Computed values

Compound & Space group & Case & Theory & Computed E_gap [eV] \\
\hline
Ca₃PdGa₃Ge₂(101̄0) & P6̄2m, No. 189 & 6.0 Å thick film & MS-PBEl & 0.00 \\